Calculations on Cd$_8$Se$_3$Te$_5$ (space group Pm, No. 6) (ordering with Pm symmetry, 33% of pairs unlike) with MACE-MPA-0 (machine-learned potential) yield an energy relative to the Pm order with 46% unlike pairs of 0.526 meV/atom.
With PET-OMAD-S+D3(BJ) (machine-learned potential), we obtain for Hg$_4$SeTe$_2$S (space group Pm, No. 6) (ordering with Pm symmetry, 62% of pairs unlike) an energy relative to the Pm order with 46% unlike pairs of 4.121 meV/atom.
With SevenNet-0 (machine-learned potential), we obtain for Cd$_4$S$_2$TeSe (space group Pmm2, No. 25) (ordering with Pm symmetry, 62% of pairs unlike) an energy relative to the Pm order with 46% unlike pairs of 1.665 meV/atom.
With GGA-PBE, we obtain for Al$_4$AsPSb$_2$ (space group P1, No. 1) an energy relative to the Pm order with 46% unlike pairs of 5.292 meV/atom.